Simulation summary

hexagonal gallium(III) nitride, Mn(Ga)-V(Ga) associate, charge -3, spin 2, about Cs symmetry, nucleus: Ga with 4 N at 1.90 to 1.95 Å, 3.23 Å from the atom with the most spin
functional: r2SCAN on HSE06 geometries
remark: may be spin-contaminated
⁶⁹Ga nuclear quadrupole coupling eQV_zz/h: -11.1 MHz
site spin magnetisation (Voronoi-cell integration): 0.011 electrons